* amorphous Ga-Zn oxide (Ga:Zn = 5:1), Ga atom (bonded to 5 O; 3.88 Å from the defect) at an O vacancy holding two H (charge +2; as one H on metal and a hydroxyl; the missing O was bonded to 2 Ga and 2 Zn; nearest metals Ga at 1.8 Å, Zn at 2.2 Å, Ga at 2.3 Å, Zn at 2.5 Å and Ga at 3.2 Å): HSE06 on r2SCAN geometries (remark: such values missed their lab check; a learned potential made the glass) NQCC C_Q for Ga-71 21.0 MHz
* amorphous InGaZnO4 (cooled at 270 K/ps), Ga atom (bonded to 4 O; 3.18 Å from the defect) at interstitial H (charge -1; as H on metal; nearest metals Ga at 1.6 Å, Zn at 2.5 Å, Zn at 2.8 Å, Ga at 3.1 Å and Ga at 3.2 Å): LAK on r2SCAN geometries (remark: such values missed their lab check; a learned potential made the glass; usually not the lowest form at this charge) NQCC C_Q for Ga-71 -24.3 MHz
* a-InGaZnO (In:Ga:Zn = 1:2:1), Ga atom (bonded to 4 O; 3.57 Å from the defect) at interstitial H (charge -1; as H on metal; nearest metals Zn at 1.5 Å, Ga at 2.1 Å, In at 3.3 Å, Zn at 3.4 Å and Ga at 3.5 Å): HSE06 on r2SCAN geometries (remark: such values missed their lab check; a learned potential made the glass; usually not the lowest form at this charge; includes a lasting rearrangement of the glass) NQCC C_Q for Ga-71 -27.2 MHz
* non-crystalline In-Ga oxide of metal composition In:Ga = 1:1, Ga atom (bonded to 4 O at 1.81 to 1.90 Å), defect-free, quenched sample 4: r2SCAN with semicore states (remark: such values missed their lab check; a learned potential made the glass) NQCC C_Q for Ga-71 -12.1 MHz
* Ga2O3 (amorphous), Ga atom (bonded to 4 O; 3.36 Å from the defect) at an O vacancy holding one H (charge +1; as H on metal; the missing O was bonded to 4 Ga; nearest metals Ga at 1.8 Å, Ga at 2.1 Å, Ga at 2.2 Å, Ga at 2.3 Å and Ga at 3.4 Å): r2SCAN (remark: such values missed their lab check; a learned potential made the glass) NQCC C_Q for Ga-71 23.8 MHz, quadrupolar asymmetry 0.46
* a-InGaZnO (In:Ga:Zn = 1:3:2), Ga atom (bonded to 4 O at 1.80 to 1.88 Å) (the higher in coupling of 2 such), defect-free, quenched sample 4: r2SCAN (remark: such values missed their lab check; a learned potential made the glass) NQCC C_Q for Ga-71 16.6 MHz, quadrupolar asymmetry 0.69
* amorphous In-Ga oxide (In:Ga = 1:5), Ga atom (neighbours O at 1.94, 1.94, 1.98, 1.98 and 2.00 Å; nearest metal Ga at 2.91 Å; 2.5 Å from the defect) at an O vacancy (charge +2; the missing O was bonded to 3 Ga; nearest metals Ga at 2.0 Å, Ga at 2.1 Å, Ga at 2.5 Å, In at 3.0 Å and Ga at 3.3 Å): LAK on r2SCAN geometries (remark: such values missed their lab check; a learned potential made the glass) NQCC C_Q for Ga-71 23.7 MHz, quadrupolar asymmetry 0.04
* a-InGaZnO (In:Ga:Zn = 2:1:1), Ga atom (bonded to 5 O at 1.83 to 2.25 Å), defect-free, quenched sample 6: r2SCAN with semicore states (remark: such values missed their lab check; a learned potential made the glass) NQCC C_Q for Ga-71 23.0 MHz
* a-InGaZnO (In:Ga:Zn = 3:1:2), Ga atom (bonded to 4 O; 2.72 Å from the defect) at interstitial H (charge +1; as a hydroxyl; nearest metals Ga at 2.7 Å, In at 2.8 Å, In at 2.8 Å, In at 2.8 Å and Zn at 2.9 Å): HSE06 on r2SCAN geometries (remark: such values missed their lab check; a learned potential made the glass; includes a lasting rearrangement of the glass) NQCC C_Q for Ga-71 -14.6 MHz